At the PBE0-D3(BJ) on r²SCAN+rVV10 geometries level, the reaction Si-N + H2 → Si-H + H-N of one molecule with one Si-N bond in SiOCN (amorphous, 11 at% H, model formula Si40O40N18C10H14) (at one 1.75 Å Si–N bond selected for a low-energy product, attacked Si coordinated by 2 O and 2 N, leaving N by 3 Si at 125° and 126° to that bond) (remark: the glass is a bond-switching model) shows a theoretical gap of the cell at Γ (before the molecule comes) of 6.04 eV, a theoretical gap of the cell at Γ (with the molecule beside it, before it reacts) of 6.04 eV, a theoretical gap of the cell at Γ (at the transition state) of 6.05 eV and a theoretical gap of the cell at Γ (in the product) of 5.95 eV.
According to PBE0-D3(BJ) on r²SCAN+rVV10 geometries, the reaction Ti-O + NH3 → Ti-NH2 + H-O of one molecule with one Ti-O bond in vitreous TiO2 (one representative bond, d(Ti–O) = 1.92 Å, forming ∠Ti–O–Ti = 97° and 155°, attacked Ti bound to 6 O, leaving O to 3 Ti) (remark: a learned potential made the glass; the attacked bond doesn't fully break) has a theoretical gap of the cell at Γ (at the transition state) of 4.75 eV and a theoretical gap of the cell at Γ (in the product) of 4.78 eV.
According to PBE0-D3(BJ) on r²SCAN+rVV10 geometries, the reaction Si-O + H2 → Si-H + H-O of one molecule with one Si-O bond in vitreous Si2N2O (for one 1.63 Å Si–O bond selected for low transition-state energy, attacked Si coordinated by 3 O and 1 N, leaving O by 2 Si, Si–O–Si angle 120°) (remark: a learned potential made the glass) has a theoretical gap of the cell at Γ (before the molecule comes) of 5.91 eV and a theoretical gap of the cell at Γ (with the molecule beside it, before it reacts) of 5.95 eV.
According to PBE0-D3(BJ) on r²SCAN+rVV10 geometries, the reaction Si-O + HF → Si-F + H-O of one molecule with one Si-O bond in vitreous Zn2SiO4 (at one 1.64 Å bond between the attacked Si (bonded to 4 O) and the leaving O (bonded to 1 Si and 2 Zn, at 108° and 125° to the bond), selected for its low transition state) (remark: a learned potential made the glass) has a theoretical gap of the cell at Γ (before the molecule comes) of 4.84 eV and a theoretical gap of the cell at Γ (in the product) of 4.87 eV.
At the PBE0-D3(BJ) on r²SCAN+rVV10 geometries level, the reaction Zn-O + HF → Zn-F + H-O of one molecule with one Zn-O bond in vitreous InGaZnO4 (at one 1.99 Å bond picked for a low product, with the attacked Zn bonded to 4 O, and the leaving O to 1 Ga, 1 Zn and 1 In at angles of 100° and 116° to the bond) (remark: a learned potential made the glass; the molecule falls apart with no barrier) shows a theoretical gap of the cell at Γ (in the product) of 3.46 eV.
According to PBE0-D3(BJ) on r²SCAN+rVV10 geometries, the reaction Si-N + HBr → Si-Br + H-N of one molecule with one Si-N bond in hydrogenated amorphous silicon carbonitride (SiCN:H) with 39% H (modelled as Si36N22C28H54) (at one 1.77 Å bond picked as typical, with the attacked Si bonded to 3 N and 1 C, and the leaving N to 3 Si at angles of 118° and 122° to the bond) (remark: the glass is a bond-switching model; the highest of 2 saddles) has a theoretical gap of the cell at Γ (at the transition state) of 5.58 eV.
At the r²SCAN+rVV10 level, the reaction Al-O + NH3 → Al-NH2 + H-O of one molecule with one Al-O bond in vitreous HfAl2O5 (attack on the Al of an AlO4 unit at one 1.8 Å bond chosen for a low saddle point, leaving O shared by 3 Al at 120° and 131° to that bond) (remark: a learned potential made the glass) shows a theoretical gap of the cell at Γ (before the molecule comes) of 4.72 eV, a theoretical gap of the cell at Γ (with the molecule beside it, before it reacts) of 4.79 eV, a theoretical gap of the cell at Γ (at the transition state) of 4.81 eV and a theoretical gap of the cell at Γ (in the product) of 4.93 eV.
At the PBE0-D3(BJ) on r²SCAN+rVV10 geometries level, the reaction Si-OH + H2O → Si-OH + H2O of one molecule with one Si-OH bond in SiO2 (amorphous, Si:OH = 6:1, model formula Si36O75H6) (at one 1.62 Å bond in a linkage with Si–O–H angle 114°, chosen for a low saddle-point energy, nearest neighbours 4 O for the attacked Si and 1 H plus 1 Si for the leaving O) (remark: the glass is a bond-switching model; the highest of 2 saddles) shows a theoretical gap of the cell at Γ (at the transition state) of 7.71 eV.
At the r²SCAN+rVV10 level, the reaction Si-N + HBr → Si-Br + H-N of one molecule with one Si-N bond in hydrogenated silicon nitride glass (SiN:H, H atomic fraction 20%) represented by Si44N62H26 (one representative bond, d(Si–N) = 1.74 Å, forming ∠Si–N–Si = 116° and 126°, attacked Si bound to 4 N, leaving N to 3 Si) (remark: the glass is a bond-switching model) shows a theoretical gap of the cell at Γ (before the molecule comes) of 4.20 eV.
According to PBE0-D3(BJ) on r²SCAN+rVV10 geometries, the reaction Nb-O + H2O → Nb-OH + H-O of one molecule with one Nb-O bond in amorphous Nb2O5 (at one 2 Å bond picked as typical, with the attacked Nb bonded to 6 O, and the leaving O to 2 Nb at an angle of 163° to the bond) (remark: a learned potential made the glass; the attacked bond doesn't fully break) has a theoretical gap of the cell at Γ (at the transition state) of 4.97 eV and a theoretical gap of the cell at Γ (in the product) of 4.95 eV.
At the PBE0-D3(BJ) on r²SCAN+rVV10 geometries level, the reaction La-O + HF → La-F + H-O of one molecule with one La-O bond in vitreous La2Si2O7 (one site selected for a low-lying transition state and product, d(La–O) = 2.36 Å, ∠La–O–La = 109° and 110° involving this bond, attacked La with 7 O neighbors, leaving O with 3 La) (remark: a learned potential made the glass) shows a theoretical gap of the cell at Γ (before the molecule comes) of 6.59 eV.
According to PBE0-D3(BJ) on r²SCAN+rVV10 geometries, the reaction Si-C + H2O → Si-OH + H-C of one molecule with one Si-C bond in SiBCN (amorphous, 8 at% H, model formula Si28B24N54C8H10) (at one 1.97 Å bond picked for a low product, with the attacked Si bonded to 3 N and 1 C, and the leaving C to 4 Si at angles of 94°, 115° and 116° to the bond) (remark: the glass is a bond-switching model; this glass's gap and easiest reactions may be those of defects) has a theoretical gap of the cell at Γ (before the molecule comes) of 3.82 eV.